First-principles data

1. amorphous In-Ga oxide (In:Ga = 1:1), In atom (bonded to 6 O; 2.80 Å from the defect) at an O vacancy holding one H (charge -1; as H on metal; the missing O was bonded to 3 In and 1 Ga; nearest metals Ga at 1.7 Å, In at 1.8 Å, In at 2.5 Å, Ga at 3.6 Å and Ga at 3.7 Å): LAK on r2SCAN geometries (remark: such values missed their lab check, which had only other elements; a learned potential made the glass; metals trap two of the electrons, and in HSE06 such forms are almost never as stable as charge +1) quadrupole coupling C_Q of ¹¹⁵In -176 MHz
2. surface reaction SiHCl(a) → SiCl(a) + H(a) on the Si termination of TiSi(210) (unit cell axes b < c < a): rev-vdW-DF2 Si-H distance in the transition state (breaking bond) 2.17 Å, magnitude of the transition state's imaginary frequency (rigid slab) 413 cm-1, net Bader charge on the adsorbate in the transition state -0.75 e, zero-point correction to the forward barrier -0.08 eV
3. dimerized (100) face of Si₀.₅Ge₀.₅ (2×1 reconstruction, every dimer atom singly H-terminated), Ge2H6 adsorbed, simulation cell cross-section 1.22 nm²: transition-state theory on ωB97M-V//r2SCAN+rVV10 (remark: not checked against measurements; one random arrangement of the alloy) log10 of the rate constant of molecular desorption in s⁻¹ (150 °C) 11.0, log10 of the rate constant of molecular desorption in s⁻¹ (250 °C) 11.9, log10 of the rate constant of molecular desorption in s⁻¹ (350 °C) 12.5, log10 of the rate constant of molecular desorption in s⁻¹ (450 °C) 13.0
4. InGaZnO₄ in the amorphous phase, O atom (bonded to 1 Ga and 2 Zn; 2.62 Å from the defect) at an O vacancy holding one H (charge +1; as H on metal; the missing O was bonded to 1 In, 1 Ga and 2 Zn; nearest metals Zn at 2.1 Å, Ga at 2.1 Å, In at 2.1 Å, Zn at 2.3 Å and Zn at 3.3 Å): r²SCAN (remark: such values missed their lab check; a learned potential made the glass) quadrupole coupling C_Q of ¹⁷O 4.43 MHz, field-gradient asymmetry η 0.57